transition-state theory on HSE06-D3(BJ)//r2SCAN+rVV10 run on NH2/NH-terminated β-Si3N4(0001) (6.0 and 6.0 nm⁻², respectively), reaction N-H* + Ti(OEt)4 → N-Ti(OEt)3* + EtOH (first ligand exchange), 1.50 nm² surface cell (remark: r2SCAN+rVV10 missed its lab check on barriers; the products lie above the transition state) finished: lg(k/s⁻¹) for passage over the barrier from the adsorbed state at 100 °C = 5.0, lg(k/s⁻¹) for passage over the barrier from the adsorbed state at 200 °C = 6.7, lg(k/s⁻¹) for passage over the barrier from the adsorbed state at 300 °C = 7.8, lg(k/s⁻¹) for passage over the barrier from the adsorbed state at 400 °C = 8.5
transition-state theory on HSE06-D3(BJ)//r2SCAN+rVV10 run on OH-terminated α-cristobalite SiO2(101), 4.9 single SiOH/nm², reaction CoCp(CO)2 → Co(C5H5)(CO)* + CO (neutral ligand's displacement), surface cell area 1.63 nm² (remark: not checked against measurements; the products lie above the transition state) finished: common logarithm of the rate constant in s⁻¹ for the adsorbed reactant to cross the barrier at 300 °C = -2.0, common logarithm of the rate constant in s⁻¹ for the adsorbed reactant to cross the barrier at 400 °C = 0.3